Ta6W [C2/m], +3% biaxial strain in the (010) plane by r2SCAN => longest distance from W to its first shell of neighbours 2.814 Å, strain normal to the (010) plane -3.333 %
monoclinic W₅Cr₂ [C2/m], +2.4% (010) biaxial strain by r2SCAN => longest distance from W to its first shell of neighbours 3.219 Å, strain normal to the (010) plane -1.636 %